Computed values

W3TaS6Te2 (Imm2, no. 44) by rev-vdW-DF2 → electronic DOS in a window of about ±0.4 eV centered on the Fermi energy 0.317 states/eV per atom
NbI5 (P-1), at 2 GPa by rev-vdW-DF2 → harmonic mean of the directional hole effective masses 0.443 m_0
MgSc2O (R-3m, no. 166) by HSE06 hybrid DFT → volume 17.2 Å^3/atom
CdSiP2 (I-42d), -0.75% biaxial strain in the (001) plane by r2SCAN meta-GGA → calculated energy band gap 1.68 eV [lab value: unstrained CdSiP2 (I-42d): band gap = 2.2 eV]
Ga5InP4Sb2 (Pmm2, no. 25) by PET-OMat-S (machine-learned potential) → Debye temperature from elastic constants 319.4 K
TiFe2Al (P4/mmm) by DFT-LDA → electronic DOS in a window of about ±0.2 eV centered on the Fermi energy 1.226 states/eV per atom, average electron speed at the Fermi level 2.007 10⁵ m/s, largest single-site spin moment (m_max) 0.000 μ_B
sulvanite-type Cu3NbTe4 (P-43m, no. 215) by SCAN (remark: doubtful: it includes the strain energy of another functional's geometry) → formation energy -0.08 eV atom⁻¹
Al2Se3S2 (Cm, no. 8) by HSE06 hybrid DFT → Al-site bond length averaged over the 4 nearest neighbours 2.341 Å